DFT results

According to r2SCAN+U+rVV10, Rb$_2$InTiCl$_6$ (P2$_1$/c, monoclinic) has a site moments (Ti) of 0.84 μB.
According to r2SCAN+U, LiMoF6 (C2/m) has a site moments (Mo) of 0.53 μB.
According to r2SCAN+U, K$_3$TiF$_6$ (P-1, triclinic) has a site moments (Ti) of 0.71 μB.
At the DFT-r2SCAN level, CeNi4PdH7 (F-43m) shows a site moments (Ce) of 0.93 μB.
At the r2SCAN+rVV10 level, K$_3$CeNp$_2$Se$_6$ (C2/m, monoclinic) shows a site moments (Ce) of 1.04 μB and a site moments (Np) of 3.75 μB.
At the DFT-r2SCAN level, BaScOsO6 (P312) shows a site moments (Os) of 0.45 μB and a site moments (O) of 0.04 μB.
According to DFT-r2SCAN, Co3Al (P4/mmm) has a site moments (Al) of -0.06 μB.
According to r2SCAN+U, MnGe$_2$O$_6$ (P4$_2$/mnm, tetragonal) has a site moments (Mn) of 2.60 μB.
At the r2SCAN+U level, Pb$_2$InNpCl$_8$ (P2/m, monoclinic) shows a site moments (Np) of 3.70 μB.
According to r2SCAN+U, Rb$_2$NpO$_2$Cl$_4$ (C2/m, monoclinic) has a site moments (Np) of 0.81 μB and a site moments (O) of -0.04 μB.
At the r2SCAN+rVV10 level, Rb$_3$CrNp$_3$Se$_8$ (R-3m, rhombohedral) shows a site moments (Cr) of 3.14 μB and a site moments (Np) of 3.50 μB.
According to DFT-r2SCAN, LaMgGe (P4/nmm, tetragonal) has a site moments (La) of 0.31 μB and a site moments (Ge) of -0.04 μB.
According to r2SCAN+rVV10, NaCrPo$_2$ (P-3m1, trigonal) has a site moments (Cr) of 3.39 μB and a site moments (Po) of -0.17 μB.
According to DFT-r2SCAN, Cu3Cr(PO4)4 (Pm) has a site moments (Cr) of 1.87 μB.
According to DFT-r2SCAN, Co21Sn2B6 (Fm-3m) has a site moments (Sn) of -0.04 μB and a site moments (B) of -0.09 μB.
According to DFT-r2SCAN, CuCoS$_4$ (P2$_1$/c, monoclinic) has a site moments (Cu) of -0.11 μB and a site moments (Co) of 0.78 μB.